formula & symmetry & method & remark & result \\
\hline
Cu2HgSnTe2S2 & C2 & r2SCAN+SOC & The undoped crystal's own electrons and holes change the coefficient by 10 μV/K or more up to 10¹⁹ per cm³ at 300 K, up to 10²⁰ at 600 K and up to 10²⁰ at 900 K, and the second set's often at heavier doping and lower temperature too. Those values, of which some even have their sign reversed, hang on the gap, and on giving electrons and holes the same relaxation time. r2SCAN usually makes a gap too narrow. HSE06 gives these bands a gap of 0.51 eV & intrinsic carrier conc. (T = 300 K) 1.1e+18 per cm³; intrinsic carrier conc. (T = 600 K) 7.8e+18 per cm³; intrinsic carrier conc. (T = 900 K) 2.6e+19 per cm³ \\
hexagonal SmH$_{3}$ & P-3c1, #165 & r2SCAN+SOC & The undoped crystal's own electrons and holes change the coefficient by 10 μV/K or more up to 10¹⁸ per cm³ at 300 K, up to 10¹⁹ at 600 K and up to 10¹⁹ at 900 K, and the second set's often at heavier doping and lower temperature too. Those values hang on the gap, and on giving electrons and holes the same relaxation time. r2SCAN usually makes a gap too narrow. In the DFT code and without spin-orbit coupling, HSE06 gives these bands a gap of 0.43 eV & intrinsic carrier conc. (T = 300 K) 3.7e+17 per cm³; intrinsic carrier conc. (T = 600 K) 4.1e+18 per cm³; intrinsic carrier conc. (T = 900 K) 1.2e+19 per cm³ \\
Ca3Al2As4 & C2/c & HSE06+SOC & - & intrinsic carrier conc. (T = 900 K) 1.7e+15 per cm³ \\
Ag1 Al5 Se8 & P-42m, #111 & r2SCAN+SOC & - & intrinsic carrier conc. (T = 900 K) 1.4e+15 per cm³ \\
Ag2 Ba1 Ge1 S4 & I-42m, #121 & r2SCAN+SOC & - & intrinsic carrier conc. (T = 600 K) 7.3e+14 per cm³; intrinsic carrier conc. (T = 900 K) 4.2e+16 per cm³ \\
Ag1 Ga1 Se1 Te1 & Cc, #9 & HSE06+SOC & - & intrinsic carrier conc. (T = 600 K) 8.1e+13 per cm³; intrinsic carrier conc. (T = 900 K) 9.1e+15 per cm³ \\
2H delafossite AgInO$_{2}$ & - & HSE06+SOC & - & intrinsic carrier conc. (T = 900 K) 7.2e+15 per cm³ \\
Mo3 S2 Se4 & P3m1, #156 & r2SCAN+SOC & The undoped crystal's own electrons and holes change the coefficient by 10 μV/K or more up to 10¹⁸ per cm³ at 600 K and up to 10¹⁹ at 900 K, and the second set's often at heavier doping and lower temperature too. Those values, of which some even have their sign reversed, hang on the gap, and on giving electrons and holes the same relaxation time. r2SCAN usually makes a gap too narrow. HSE06 gives these bands a gap of 0.83 eV & intrinsic carrier conc. (T = 300 K) 1.1e+15 per cm³; intrinsic carrier conc. (T = 600 K) 5.2e+17 per cm³; intrinsic carrier conc. (T = 900 K) 5.4e+18 per cm³ \\
Cd1 Cu2 Se1 Sn1 Te3 & Cm, #8 & r2SCAN+SOC & The undoped crystal's own electrons and holes change the coefficient by 10 μV/K or more up to 10¹⁹ per cm³ at 300 K, up to 10²⁰ at 600 K and up to 10²⁰ at 900 K, and the second set's often at heavier doping and lower temperature too. Those values, of which some even have their sign reversed, hang on the gap, and on giving electrons and holes the same relaxation time. r2SCAN usually makes a gap too narrow. HSE06 gives these bands a gap of 0.51 eV & intrinsic carrier conc. (T = 300 K) 2.8e+18 per cm³; intrinsic carrier conc. (T = 600 K) 1.2e+19 per cm³; intrinsic carrier conc. (T = 900 K) 3e+19 per cm³ \\
Cu3AsSeS3 & Cm & HSE06+SOC & - & intrinsic carrier conc. (T = 300 K) 5e+15 per cm³; intrinsic carrier conc. (T = 600 K) 8.9e+17 per cm³; intrinsic carrier conc. (T = 900 K) 7.6e+18 per cm³ \\
Ag2 Ge1 Te3 & Cc, #9 & HSE06+SOC & - & intrinsic carrier conc. (T = 300 K) 8.4e+15 per cm³; intrinsic carrier conc. (T = 600 K) 5.2e+17 per cm³; intrinsic carrier conc. (T = 900 K) 4.1e+18 per cm³ \\
CaBi2 & Cmcm & r2SCAN+SOC & The undoped crystal's own electrons and holes change the coefficient by 10 μV/K or more up to 10²¹ per cm³ at 300 K, up to 10²¹ at 600 K and up to 10²¹ at 900 K, and the second set's often at heavier doping and lower temperature too. Those values, of which some even have their sign reversed, hang on the overlap, and on giving electrons and holes the same relaxation time. r2SCAN can close a real gap & intrinsic carrier conc. (T = 300 K) 1.1e+21 per cm³; intrinsic carrier conc. (T = 600 K) 1.1e+21 per cm³; intrinsic carrier conc. (T = 900 K) 1.2e+21 per cm³ \\
Ag2 Hg1 S3 Sn1 Te1 & Cm, #8 & HSE06+SOC & - & intrinsic carrier conc. (T = 600 K) 4.2e+16 per cm³; intrinsic carrier conc. (T = 900 K) 7e+17 per cm³ \\
Cu1 S2 Sc1 Se1 Sr1 & Cmcm, #63 & r2SCAN+SOC & The undoped crystal's own electrons and holes change the coefficient by 10 μV/K or more up to 10¹⁸ per cm³ at 900 K, and the second set's often at heavier doping and lower temperature too. Those values hang on the gap, and on giving electrons and holes the same relaxation time. r2SCAN usually makes a gap too narrow. HSE06 gives these bands a gap of 1.68 eV & intrinsic carrier conc. (T = 600 K) 3.9e+15 per cm³; intrinsic carrier conc. (T = 900 K) 2.4e+17 per cm³ \\
In1 P3 & R-3m, #166 & r2SCAN+SOC & The undoped crystal's own electrons and holes change the coefficient by 10 μV/K or more up to 10²¹ per cm³ at 300 K, up to 10²¹ at 600 K and up to 10²¹ at 900 K, and the second set's often at heavier doping and lower temperature too. Those values hang on the overlap, and on giving electrons and holes the same relaxation time. r2SCAN can close a real gap. HSE06 gives these bands no gap & intrinsic carrier conc. (T = 300 K) 3.8e+20 per cm³; intrinsic carrier conc. (T = 600 K) 4.1e+20 per cm³; intrinsic carrier conc. (T = 900 K) 4.5e+20 per cm³ \\
Cu2 Se3 Zr1 & C2/m, #12 & r2SCAN+SOC & The undoped crystal's own electrons and holes change the coefficient by 10 μV/K or more up to 10¹⁸ per cm³ at 600 K and up to 10¹⁹ at 900 K, and the second set's often at heavier doping and lower temperature too. Those values, of which some even have their sign reversed, hang on the gap, and on giving electrons and holes the same relaxation time. r2SCAN usually makes a gap too narrow. HSE06 gives these bands a gap of 1.01 eV & intrinsic carrier conc. (T = 300 K) 9.3e+14 per cm³; intrinsic carrier conc. (T = 600 K) 5.6e+17 per cm³; intrinsic carrier conc. (T = 900 K) 6.9e+18 per cm³ \\
Ga2 In6 O8 Pd1 & Fm-3m, #225 & r2SCAN+SOC & The undoped crystal's own electrons and holes change the coefficient by 10 μV/K or more up to 10¹⁸ per cm³ at 900 K, and the second set's often at heavier doping and lower temperature too. Those values hang on the gap, and on giving electrons and holes the same relaxation time. r2SCAN usually makes a gap too narrow. HSE06 gives these bands a gap of 1.86 eV; The holes are so heavy that they may hop rather than move in bands, which the calculation assumes & intrinsic carrier conc. (T = 900 K) 7.2e+16 per cm³ \\
cubic antiperovskite Sr$_{3}$PbO & - & HSE06+SOC & - & intrinsic carrier conc. (T = 300 K) 1.4e+18 per cm³; intrinsic carrier conc. (T = 600 K) 8.4e+18 per cm³; intrinsic carrier conc. (T = 900 K) 2.1e+19 per cm³ \\
Ir2 Sb2 Sc1 Ta1 & Pmn2$_{1}$, #31 & HSE06+SOC & - & intrinsic carrier conc. (T = 600 K) 9.9e+14 per cm³; intrinsic carrier conc. (T = 900 K) 7.7e+16 per cm³ \\
Al1 As3 Ca3 & Pnma, #62 & HSE06+SOC & - & intrinsic carrier conc. (T = 600 K) 1.6e+14 per cm³; intrinsic carrier conc. (T = 900 K) 2.1e+16 per cm³ \\
YBiO4 & P21/c & r2SCAN+SOC & The undoped crystal's own electrons and holes change the coefficient by 10 μV/K or more up to 10¹⁸ per cm³ at 900 K, and the second set's often at heavier doping and lower temperature too. Those values hang on the gap, and on giving electrons and holes the same relaxation time. r2SCAN usually makes a gap too narrow. HSE06 gives these bands a gap of 2.29 eV; The holes are so heavy that they may hop rather than move in bands, which the calculation assumes & intrinsic carrier conc. (T = 900 K) 4.1e+16 per cm³ \\
NaCl-type ZnSe & - & HSE06+SOC & - & intrinsic carrier conc. (T = 300 K) 1.7e+20 per cm³; intrinsic carrier conc. (T = 600 K) 2.3e+20 per cm³; intrinsic carrier conc. (T = 900 K) 3e+20 per cm³ \\
Ag2 Cd1 O4 Si1 & I-4, #82 & r2SCAN+SOC & The undoped crystal's own electrons and holes change the coefficient by 10 μV/K or more up to 10¹⁸ per cm³ at 300 K, up to 10¹⁹ at 600 K and up to 10²⁰ at 900 K, and the second set's often at heavier doping and lower temperature too. Those values, of which some even have their sign reversed, hang on the gap, and on giving electrons and holes the same relaxation time. r2SCAN usually makes a gap too narrow. HSE06 gives these bands a gap of 1.24 eV & intrinsic carrier conc. (T = 300 K) 1.4e+17 per cm³; intrinsic carrier conc. (T = 600 K) 4.1e+18 per cm³; intrinsic carrier conc. (T = 900 K) 1.7e+19 per cm³ \\
BiTeI & P3m1 & r2SCAN+SOC & The undoped crystal's own electrons and holes change the coefficient by 10 μV/K or more up to 10¹⁹ per cm³ at 600 K and up to 10¹⁹ at 900 K, and the second set's often at heavier doping and lower temperature too. Those values, of which some even have their sign reversed, hang on the gap, and on giving electrons and holes the same relaxation time. r2SCAN usually makes a gap too narrow. HSE06 gives these bands a gap of 0.44 eV & intrinsic carrier conc. (T = 300 K) 1.1e+16 per cm³; intrinsic carrier conc. (T = 600 K) 9.1e+17 per cm³; intrinsic carrier conc. (T = 900 K) 5.9e+18 per cm³ \\
Fe1 Nb2 Pd1 Sn2 & I-42d, #122 & r2SCAN+SOC & The undoped crystal's own electrons and holes change the coefficient by 10 μV/K or more up to 10¹⁹ per cm³ at 600 K and up to 10²⁰ at 900 K, and the second set's often at heavier doping and lower temperature too. Those values, of which some even have their sign reversed, hang on the gap, and on giving electrons and holes the same relaxation time. HSE06 gives these bands a gap of 0.81 eV & intrinsic carrier conc. (T = 600 K) 6.5e+17 per cm³; intrinsic carrier conc. (T = 900 K) 1e+19 per cm³ \\
La5 N6 Y1 & C2/m, #12 & r2SCAN+SOC & The undoped crystal's own electrons and holes change the coefficient by 10 μV/K or more up to 10¹⁸ per cm³ at 300 K, up to 10²⁰ at 600 K and up to 10²⁰ at 900 K, and the second set's often at heavier doping and lower temperature too. Those values, of which some even have their sign reversed, hang on the gap, and on giving electrons and holes the same relaxation time. r2SCAN usually makes a gap too narrow. HSE06 gives these bands a gap of 0.74 eV & intrinsic carrier conc. (T = 300 K) 2e+17 per cm³; intrinsic carrier conc. (T = 600 K) 7.9e+18 per cm³; intrinsic carrier conc. (T = 900 K) 3.9e+19 per cm³ \\
CuAsO3 & R-3 & HSE06+SOC & - & intrinsic carrier conc. (T = 600 K) 1e+17 per cm³; intrinsic carrier conc. (T = 900 K) 2.4e+18 per cm³ \\
As1 Au2 P2 & C2/m, #12 & HSE06+SOC & - & intrinsic carrier conc. (T = 300 K) 4.5e+18 per cm³; intrinsic carrier conc. (T = 600 K) 1.2e+19 per cm³; intrinsic carrier conc. (T = 900 K) 2.4e+19 per cm³ \\
monoclinic CoAs$_{2}$ & - & r2SCAN+SOC & The undoped crystal's own electrons and holes change the coefficient by 10 μV/K or more up to 10¹⁸ per cm³ at 300 K, up to 10²⁰ at 600 K and up to 10²⁰ at 900 K, and the second set's often at heavier doping and lower temperature too. Those values, of which some even have their sign reversed, hang on the gap, and on giving electrons and holes the same relaxation time. r2SCAN usually makes a gap too narrow. HSE06 gives these bands a gap of 0.28 eV & intrinsic carrier conc. (T = 300 K) 4.2e+17 per cm³; intrinsic carrier conc. (T = 600 K) 1.7e+19 per cm³; intrinsic carrier conc. (T = 900 K) 7.6e+19 per cm³ \\
Sb2 Se3 & Fdd2, #43 & HSE06+SOC & - & intrinsic carrier conc. (T = 300 K) 2.1e+15 per cm³; intrinsic carrier conc. (T = 600 K) 4.1e+17 per cm³; intrinsic carrier conc. (T = 900 K) 4.1e+18 per cm³ \\
Cd1 Hg1 O1 Se1 & Pca2$_{1}$, #29 & r2SCAN+SOC & The undoped crystal's own electrons and holes change the coefficient by 10 μV/K or more up to 10²⁰ per cm³ at 300 K, up to 10²¹ at 600 K and up to 10²¹ at 900 K, and the second set's often at heavier doping and lower temperature too. Those values, of which some even have their sign reversed, hang on the overlap, and on giving electrons and holes the same relaxation time. r2SCAN can close a real gap. HSE06 gives these bands a gap of 0.16 eV & intrinsic carrier conc. (T = 300 K) 7.9e+18 per cm³; intrinsic carrier conc. (T = 600 K) 1.9e+19 per cm³; intrinsic carrier conc. (T = 900 K) 3.5e+19 per cm³ \\
Si1 Te3 Y1 & P-31m, #162 & r2SCAN+SOC & The undoped crystal's own electrons and holes change the coefficient by 10 μV/K or more up to 10¹⁸ per cm³ at 900 K, and the second set's often at heavier doping and lower temperature too. Those values hang on the gap, and on giving electrons and holes the same relaxation time. r2SCAN usually makes a gap too narrow. HSE06 gives these bands a gap of 1.21 eV & intrinsic carrier conc. (T = 600 K) 1.5e+16 per cm³; intrinsic carrier conc. (T = 900 K) 6e+17 per cm³ \\